Simulation summary

Within DFT-HSE06, a (100)-oriented tetragonal La<sub>3</sub>Pd<sub>2</sub>Si<sub>2</sub>N<sub>3</sub> surface [I4/mmm] (slab thickness = 3.9 Å) (remark: doubtful: it includes the strain energy of another functional's geometry) is found to have a surface energy σ of 1.0 J/m².
Within PET-OMAD-S (machine-learned potential), a (001)-oriented orthorhombic Ta<sub>3</sub>WRu<sub>2</sub> surface [Imma] (slab thickness = 6.7 Å) is found to have a surface energy σ of 3.0 J/m².
a (100)-oriented monoclinic CoCu<sub>4</sub>Al<sub>5</sub> surface [C2/m] (slab thickness = 15.0 Å) was studied in SevenNet-0 (machine-learned potential), where its surface energy σ equals 1.3 J/m².
a (10-11)-oriented rhombohedral MgZrO<sub>3</sub> surface [R-3] (slab thickness = 8.8 Å) was studied in MACE-MPA-0 (machine-learned potential), where its surface energy σ equals 1.2 J/m².
a (10-10)-oriented rhombohedral LiInSe<sub>2</sub> surface [R-3m] (slab thickness = 11.2 Å) was studied in HISS (remark: doubtful: it includes the strain energy of another functional's geometry), where its surface energy σ equals 0.9 J/m².
Within DFT-r2SCAN, a (100)-oriented orthorhombic HfNbTi<sub>2</sub>O<sub>8</sub> surface [Cmmm] (slab thickness = 9.9 Å) is found to have a surface energy σ of 1.1 J/m².
Within PET-OMat-S (machine-learned potential), a (110)-oriented tetragonal Fe<sub>3</sub>Pt<sub>2</sub>Ni surface [P4/mmm] (slab thickness = 7.5 Å) is found to have a surface energy σ of 2.2 J/m².
a (110)-oriented tetragonal ScAuAg surface [P4/mmm] (slab thickness = 5.0 Å) was studied in DFT-HSE06 (remark: doubtful: it includes the strain energy of another functional's geometry), where its surface energy σ equals 1.1 J/m².
Within DFT-r2SCAN, a (100)-oriented monoclinic Au<sub>4</sub>Ag<sub>3</sub>Sn<sub>2</sub> surface [C2/m] (slab thickness = 8.7 Å) is found to have a surface energy σ of 0.6 J/m².
Within DFT-r2SCAN, the (101) surface of MnFeAl4 [P4/mmm] (5.6 Å film) (remark: doubtful: it includes the strain energy of another functional's geometry) is found to have a surface energy σ of 1.9 J/m².
Within DFT-HSE06, a (001)-oriented tetragonal Ta<sub>3</sub>Mo surface [P4/nmm] (slab thickness = 13.0 Å) (remark: doubtful: it includes the strain energy of another functional's geometry) is found to have a surface energy σ of 2.8 J/m².
a (110)-oriented tetragonal Hf<sub>4</sub>CuZn<sub>3</sub> surface [P4/mmm] (slab thickness = 4.6 Å) was studied in r2SCAN+D3(BJ), where its surface energy σ equals 2.2 J/m².